Calculated properties

Task: estimate the r2SCAN+rVV10 with HSE06 band edges result for Pmn21 WTe2(001) on P63mc AlN(11-20), fit 3 (remark: this method failed a lab check: a barrier's change between two metals on one substrate).
Answer: n-type Schottky barrier 3.46 eV and p-type Schottky barrier 2.18 eV

Q: What does r2SCAN+rVV10 with HSE06 band edges give for P-3m1 La2O2S(0001) contacted by Pm-3m PrB6(111) (remark: this method failed a lab check: a barrier's change between two metals on one substrate; 4f levels left out)?
A: The n-type Schottky barrier is 1.20 eV and the p-type Schottky barrier is 2.88 eV.

Q: What does r2SCAN with HSE06 band edges give for a Ca contact to InAlAs2(110) (remark: this method failed a lab check: a barrier's change between two contacts on one III–V crystal; this method failed a lab check: a barrier's change between two nitrides or other such compounds on Si or Ge)?
A: The n-type Schottky barrier is 0.134 eV and the p-type Schottky barrier is 1.23 eV.

Q: What does r2SCAN+rVV10 with HSE06 band edges give for Fm-3m AgCl(100) contacted by Fm-3m Ag(100) (remark: this method failed a lab check: a barrier's change between two metals on one substrate)?
A: The n-type Schottky barrier is 0.851 eV and the p-type Schottky barrier is 1.51 eV.
In the lab, Ag on AgCl shows a Schottky barrier for electrons of 1.1 eV (single crystal, internal photoemission threshold).